DFT results

Compound  Symmetry  Case  Method  Distance from the Y atom to its nearest neighbour, Se (charge +1) [Å]  Displacement of the Y atom from the lattice site (charge +1) [Å]
MgZnSe₂  P4̄m2  Y_Mg center, chemically ordered alloy  hybrid DFT (HSE06)  2.70  0.02